First-principles data

| compound | symmetry | method | remark | magnetic moment [μB per atom] | measured |
|---|---|---|---|---|---|
| trigonal Bi2O6Tl | P-31m, no. 162 | r²SCAN | - | 0.0 | - |
| cubic BaBiK | F-43m, no. 216 | vdW-DF-cx | - | 0.0 | - |
| cubic Rh2Sm | Fd-3m, no. 227 | GGA-PBE | 4f moments left out | 0.0 | saturation moment per atom = 0.177 μB (cubic Laves) |
| trigonal BrSSc | P3m1, no. 156 | r²SCAN+rVV10 | - | 0.0 | - |
| tetragonal Be2CoCu2 | I4/mmm, no. 139 | GGA-PBE | - | 0.0 | - |
| monoclinic BaKSe4V | P2_1/m, no. 11 | GGA-PBE | - | 0.0 | - |
| hexagonal MoP2V | P6_3/mmc, no. 194 | r²SCAN | - | 0.0 | - |
| 3R-AgFeO2 | - | GGA-PBE | - | 0.0 | - |
| rhombohedral AgNa3O2 | R-3c, no. 167 | r²SCAN+rVV10 | - | 0.0 | - |
| tetragonal NbO4Ti | I4_1md, no. 109 | r²SCAN+U | - | 0.0 | - |
| orthorhombic LiNpO4 | Cmmm, no. 65 | r²SCAN | - | 0.0 | - |
| TlSnIrBr6 | R3 | vdW-DF-cx | - | 0.0 | - |
| triclinic Ba5F10H2S3 | P1, no. 1 | r²SCAN+rVV10 | - | 0.0 | - |
| Li2AlMoO4 | Cmc21 | r²SCAN+U | - | 0.0 | - |
| orthorhombic BiHO6Se2 | Cmc2_1, no. 36 | r²SCAN+D4 | - | 0.0 | - |
| hexagonal MnTe2Tl | P6_3/mmc, no. 194 | r²SCAN | - | 1.0 | - |